Q: What does HSE give for Ti3C (space group Immm) (remark: doubtful: it includes the strain energy of another functional's geometry)?
A: The formation energy from the elements is -0.53 eV per atom.

Q: What does GGA-PBEsol give for SrMg2P2O8 (space group R-3)?
A: The formation energy from the elements is -2.76 eV per atom.

Task: estimate the GGA-PBEsol result for MgZrZnSn (space group Pmmm).
Answer: formation energy from the elements -0.35 eV per atom

Q: What does HSE give for ordered Ge0.5Sn2.5C (space group P3m1)?
A: The formation energy from the elements is 0.67 eV per atom.

Q: What does r2SCAN+SOC give for hafnium tin carbide (space group R3m) (remark: doubtful: it includes the strain energy of another functional's geometry)?
A: The formation energy from the elements is -0.84 eV per atom.

Task: estimate the SevenNet-l3i5 (machine-learned potential) result for CoNiCu10 (space group C2/m).
Answer: formation energy from the elements 0.04 eV per atom

Task: estimate the AM05 result for Sr2MgSb2 (space group Cmc21).
Answer: formation energy from the elements -0.90 eV per atom

Task: estimate the GGA-PBEsol result for lanthanum diselenide (space group C2/m).
Answer: formation energy from the elements -1.69 eV per atom